Calculated properties

Formula; Space group; System; Method; Remark; Result
the aqueous cleavage of the Si-Ge bond of Si(OH)-Ge at a corner of a ten-atom cage cut from silicon and capped with H, as on a (111) face, with Si elsewhere (a cluster model of SiGe) by water; -; 3 further explicit waters, in pure water, direct path with no adduct; ωB97M-V/C-PCM//B3LYP-D4; this method missed its lab check; "free energy of the pre-reaction complex with respect to the isolated reactants at 25 °C 15.6 kJ mol⁻¹; relative free energy of the post-cleavage intermediate carrying a new group on its center (25 °C, sum of isolated reactants set to zero) 82.6 kJ mol⁻¹; ΔG of TS2 vs. separated reactants (H transfer, 25 °C) 80.0 kJ mol⁻¹; ΔG_PC relative to isolated reactants (T = 25 °C) -33.3 kJ mol⁻¹"
a single Co adatom on monolayer WS2 under 3% of biaxial tension; -; -; r2SCAN+rVV10; -; "d(ad–S), shortest, most stable site 2.12 Å; adsorption height at the most stable site, measured from the clean surface's topmost atom 0.95 Å; net Bader charge at the lowest-energy adsorption site 0.50 e; adatom local spin magnetic moment, magnitude, by Hirshfeld analysis at the energetically most favourable site 1.17 Bohr magnetons"
Q³ α-cristobalite SiO2(101) surface (4.9 SiOH nm⁻²); -; "band of the rock of CH2 bonded to C and N (mixed with the rock of CH3 bonded to C; the 2nd highest in wavenumber of 3 such; one mode per cell) at the reacting site after the step O-H* + Hf(NEt2)4 → O-Hf(NEt2)3* + HNEt2, cell area 1.6 nm²"; PBEsol; "such values missed their lab check in r2SCAN+rVV10; the product may have lower forms"; harmonic vibrational wavenumber ν̃ 1101 cm⁻¹
(CH3)2NNH2* dissociation to CH3N(CH2)NH2* and H* on the Mo(110) surface at a Cp precoverage of 2.3 nm⁻²; -; surface cell area 1.75 nm²; harmonic transition-state theory on r2SCAN+rVV10//rev-vdW-DF2; "the same calculation in rev-vdW-DF2 missed its lab check on clean surfaces' barriers; any barrier to entering the layer is left out; may be too fast, as any rise to the separated fragments isn't counted"; log10(s_r) at 300 °C, with s_r the reactive sticking coefficient without blocking by the layer 0.0
aqueous cleavage of the Si-B bond of SiH2(OH)-BH3⁻ (a cluster model of boron-doped silicon) by HF2⁻ with NH4⁺; -; 3 extra explicit H2O, [preassociated etchant] = 1 M, direct route, no adduct; ωB97M-V/SMD//B3LYP-D4; this method missed its lab check; "Gibbs free energy barrier at 25 °C (largest rise from the reactants or any preceding minimum) 93.1 kJ mol⁻¹; log10 of the per-bond transition state theory rate in s⁻¹ at 25 °C with 1 M preformed etchant complex -3.5"
ZrO2 (amorphous); -; reaction Zr-O + HBr → Zr-Br + H-O of one molecule with one Zr-O bond, after reaction at a single typical 2.05 Å bond, target Zr originally 7-fold coordinated by O, leaving O 3-fold by Zr at 98° and 140° to the bond; r2SCAN+rVV10; "a learned potential made the glass; other bonds change too; the molecule falls apart with no barrier; the attacked bond doesn't fully break"; "interatomic distance from the attacked Zr center to the leaving-group O 2.23 Å; Zr(attacked)–Br(molecule) distance 2.68 Å; Br(molecule)–H(transferred) distance 2.61 Å; separation between the departing oxygen and the hydrogen being transferred 0.99 Å"
RhH(PF3)4(ads) → Rh(PF3)4(ads) + H(ads) on Rh(111) at a CO precoverage of 5.7 nm⁻²; -; surface cell area 1.57 nm²; RPBE//rev-vdW-DF2; the reactant is unbound in this method, so this means little; energy barrier for the surface reaction from the adsorbed initial state 0.28 eV
wurtzite GaN; P63mc; Sc on Ga's site next to a vacancy of N, charge +2, spin 1/2, about Cs symmetry, nucleus: Ga with 4 N at 1.92 to 2.00 Å, 6.04 Å from the atom with the most spin, mean of 2 alike; HSE06; -; "⁶⁹Ga quadrupolar coupling constant C_Q 18.2 MHz; nuclear quadrupole coupling asymmetry η 0.49; spin density integrated over the atom's Voronoi cell 0.003 electrons; s-projected spin magnetization within the atom's PAW sphere 0.001 electrons; net p-electron spin within the atom's projector augmented-wave sphere 0.002 electrons; integrated d spin density inside the atomic PAW sphere 0.001 electrons"
ordered Hf0.5Zr0.5O2; Pc; Y-Mg pair (Y_Hf–Mg_Hf), polar orthorhombic phase, Hf and Zr in alternate (001) planes, charge -1, atom: O with 1 O at 1.51 Å, 1 Mg at 1.99 Å, 1 Zr at 2.22 Å and 1 Y at 3.05 Å, 2.0 Å from the defect; HSE06 ΔSCF on r2SCAN geometries; such values missed their lab check; "O 1s BE shift referenced to the same crystallographic site in the pristine host 2.31 eV; O 1s core-level binding energy shift relative to the average over O sites in the perfect crystal 2.07 eV"
Cl_Si at the (114)[1-10] symmetric tilt grain boundary in C11b MoSi2; -; one solute per 0.81 nm² of boundary area; RPBE; "not checked against measurements; the fracture surfaces are metastable"; ΔW_sep per solute atom (Rice-Wang), as-cleaved solute site, negative for embrittlement -3.76 eV
bare W(110); -; "surface W atom (bonded to 10 W, and to 2 C and Ru of the adsorbate; level with the adsorbate-free surface's top heavy atom; one of 2 alike) beside intact adsorbed (benzene)(1,3-cyclohexadiene)ruthenium, coverage 0.88 per nm²"; RPBE ΔSCF on r2SCAN+rVV10 geometries; "its lab check passed, but had no case like this; partly dissociated, with a bond stretched by over 18%"; "W 4f7/2 core-level binding energy relative to E_F (calibrated against one experimental peak) 31.19 eV; binding energy offset of the tungsten 4f7/2 photoemission peak from the substrate's own peak -0.20 eV"
dimerized Si(100) (2×1) with a monolayer of H, one on each dimer atom; -; "C atom (in a molecule with no bond to the surface; bonded to 3 H and N; one of 10 alike) of intact adsorbed Ta(NMe2)5, coverage 0.85 × 10¹⁴ cm⁻²"; r2SCAN on r2SCAN+rVV10 geometries; -; "ground-state QTAIM charge of C 0.37 e; final-state partial charge on C from Bader analysis, including the charge of the core hole -0.74 e; core-hole-induced increase in the adsorbate's Bader electron count (overestimates CT) 0.09; max–min spread in initial-state C 1s chemical shifts among like atoms 0.40 eV"
Ge•(Si₂Ge) dangling bond near the relaxed Si0.5Ge0.5(001)/SiO2 boundary; -; 0.5 Å into the Si0.5Ge0.5 from interface 2, total charge 0, reaction: Ge-H + H2O → Ge-OH + H2; r2SCAN+rVV10; "one path at one site in one model; the products have a lower arrangement; not checked against measurements"; E_final − [E(isolated neutral passivated site) + E(H2O, gas)] 0.62 eV
cubic germanium; Fd-3m; Pd interstitial at the 90° Shockley partial dislocation, Burgers vector 1/6⟨112⟩, line along ⟨110⟩, glide plane (111), core structure: glide set, with the double-period reconstruction, one defect per 16.1 Å of line; HSE06 on r2SCAN geometries; "the same calculation in r2SCAN missed its lab check in Si; an electronic state is unsure"; "binding energy to the dislocation (positive = attractive) at a Fermi level 0.04 eV above the VBM 0.84 eV; binding energy to the dislocation (positive = attractive) at a Fermi level 0.61 eV above the VBM 0.84 eV"
TiF4 + CH3SH → Ti(CH3S)F3 + HF (gas-phase protonolysis); -; -; ωB97X-D3(BJ); -; "length of the newly formed Ti–S bond in the first product 2.23 Å; Mayer's bond order for the new titanium-sulfur bond in the first-listed product 1.21; partial atomic charge (Hirshfeld) on Ti in product 1 0.66 e; length of the newly formed H–F bond in the second product 0.93 Å; Mayer bond order (MBO) of the newly formed H–F bond in the second product 0.97"
β-gallium oxide; -; S-N pair (S_O–N_O), +1 charge state, on the oxygen site with 3 gallium neighbors between 1.84 and 1.94 Å; r2SCAN; -; "average Bader charge of 2 Ga atoms 2.3 Å from the defect center 1.85 e; Bader partial charge q on one gallium atom lying 2.5 Å from the defect center 1.95 e; average Bader charge of 2 Ga atoms 2.6 Å from the defect center 1.80 e; average Bader charge of 4 O atoms 2.7 Å from the defect center -1.30 e; Bader partial charge q on one gallium atom lying 2.7 Å from the defect center 1.90 e; average Bader charge of 2 O atoms 3.3 Å from the defect center -1.29 e"
Nb-substituted R3m InGaZnO4 (In-site fraction 6.25%, dopant density 7.7×10²⁰ cm⁻³); -; layered host with Ga and Zn in separate planes, neutral periodic dopants, undoped r2SCAN lattice kept, Wyckoff site symmetry 3m, no SOC; r2SCAN; "not checked against measurements; another form is close in energy, and other methods may prefer it; its carriers are neither clearly free nor bound"; "average energy above E_V of the second-lowest minority-spin Nb d-derived level in the CB 4.47 eV; second-lowest minority-spin Nb d conduction-band level, bottom above the VBM 4.29 eV; E_top of the second-lowest minority-spin Nb-d resonance in the conduction band, relative to the valence-band maximum 4.72 eV; niobium (Nb) d level filling, second-lowest minority-spin level in the conduction band 0.0 %; Nb share of the second-lowest minority-spin Nb d level in the conduction band 52 %"
amorphous In-Ga-Zn-O (In:Ga:Zn = 2:3:1); -; "O atom (bonded to 3 In and 1 Zn; 3.40 Å from the defect) at interstitial H (charge -1; as H on metal; nearest metals In at 1.9 Å, In at 2.0 Å, Ga at 2.7 Å, In at 3.1 Å and Zn at 3.2 Å)"; HSE06 on r2SCAN geometries; "such values missed their lab check; a learned potential made the glass; usually not the lowest form at this charge; includes a lasting rearrangement of the glass; the sign means little, as η is near 1"; nuclear quadrupole coupling constant C_Q of ¹⁷O -2.16 MHz
regular Ge-Ge bond near the GeO2/Ge(001) interface (model 2); -; 0.0 Å into the Ge from interface 1, total charge 0, reaction: Ge-Ge + H2O → Ge-OH + H-Ge; r2SCAN + harmonic transition-state theory; "one path at one site in one model; the bonds that change differ from those named; only H's modes are counted, with one too many at the saddle; no tunnelling; not checked against measurements"; "hydrogen/deuterium rate ratio of the forward reaction at 125 °C 3.0; hydrogen/deuterium rate ratio of the forward reaction at 400 °C 1.7; H/D KIE for the reverse step at 125 °C 1.3; H/D KIE for the reverse step at 400 °C 1.2"
gaseous TiCl3(dmae); -; name: trichloro(2-dimethylaminoethoxo)titanium; binary-encounter-Bethe (BEB) theory on G0W0 levels//ωB97X-D3(BJ); not checked against measurements; "total electron ionization (EI) cross-section maximum 29.0 Å²; peak position of the electron-impact ionization cross section 74 eV"
bond scission of adsorbed CCCH(O)O that gives CCCHO* and O* on iridium (100); -; -; RPBE//rev-vdW-DF2; -; energy barrier for the surface reaction from the adsorbed initial state 0.06 eV
rutile (titanium dioxide); -; H-vacancy pair (H_i–v_Ti), charge -3, Cs symmetry, local vibrational mode: the 2nd highest of 2, a bend or wag of H across its bond to O; r2SCAN; the perfect host has unstable modes in r2SCAN; "mode kinetic energy fraction on the defect H 0.88; fractional contribution to the kinetic energy of the mode from one oxygen atom located 0.97 Å from the defect hydrogen 0.08; angle of the mode eigenvector to the crystallographic c axis at the defect's hydrogen atom 67 °"
amorphous In-Ga-Zn oxide (In:Ga:Zn = 10:1:1); -; "Zn atom (neighbours O at 1.91, 1.98, 2.00 and 2.10 Å; nearest metal In at 3.00 Å), defect-free, quenched sample 7"; HSE06 ΔSCF on r2SCAN geometries; "not checked against measurements; a learned potential made the glass"; core-electron binding energy shift ΔCEBE of Zn 2p from the Zn mean in the defect-free film 0.04 eV
Si3H8* → SiH3SiH2SiH2* + H* on Si-terminated PtSi(011) (b < a < c) with 15.8 Si nm⁻² preadsorbed; -; surface cell area 1.58 nm²; r2SCAN+rVV10//rev-vdW-DF2; "not checked against measurements; the surface itself rearranges; the layer rearranges into a lower form than its reference; an adsorbed state may be short-lived; the search may have missed a lower arrangement of the layer"; ΔE_r (each adsorbed species calculated separately) -1.32 eV